{"compound": "PuOBr (100) surface", "space_group": "P4/nmm", "system": "8.1 Å film", "method": "r2SCAN meta-GGA", "maximum site-projected spin moment [μB]": 5.037}
{"compound": "NpBr3", "space_group": "P6_3/m", "method": "N12", "maximum site-projected spin moment [μB]": 3.959}
{"compound": "TaVO5", "space_group": "Pnma", "system": "Re substituting for Ta, 1 in 4", "method": "r²SCAN+rVV10", "remark": "doubtful: differences from other cells or methods may come from unequal k-meshes, smearings or other settings", "maximum site-projected spin moment [μB]": 0.802}
{"compound": "MnBiSe2Br", "space_group": "Pnma", "method": "r²SCAN+rVV10", "remark": "not the ground state", "maximum site-projected spin moment [μB]": 4.577}
{"compound": "MgMn2O8", "system": "W substituting for Mn in a sheet, 1 in 6", "method": "mTASK", "remark": "doubtful: the run may have ended in a false, metastable or unconverged electronic or spin state", "maximum site-projected spin moment [μB]": 0.502}
{"compound": "Ca2MnBr6", "space_group": "C2/m", "system": "two-dimensional (2D) nanosheet, 2 layers", "method": "SCAN", "maximum site-projected spin moment [μB]": 4.529}
{"compound": "Sc2Fe3Si (10-10) surface", "space_group": "P6_3/mmc", "system": "4.2 Å film", "method": "HSE06 hybrid DFT", "remark": "doubtful: the result may have an error that comes from the set-up or the analysis", "maximum site-projected spin moment [μB]": 2.703}
{"compound": "KGdS2", "space_group": "R-3m", "method": "HSE06 hybrid DFT", "maximum site-projected spin moment [μB]": 6.864}